First-principles data

NaBiTi₂O₆ (NBT) in Imm2 by DFT-HSE06 => formation energy -2.49 eV/atom
Li2Be2PBi in P4mm by DFT-PBEsol => formation energy -0.26 eV/atom
MgAu₂Al in Fm-3m by PET-OMAD-S (machine-learned potential) => formation energy -0.50 eV/atom
CoNiIn2 in P4/mmm by DFT (LDA) (remark: doubtful: it includes the strain energy of another functional's geometry) => formation energy 0.05 eV/atom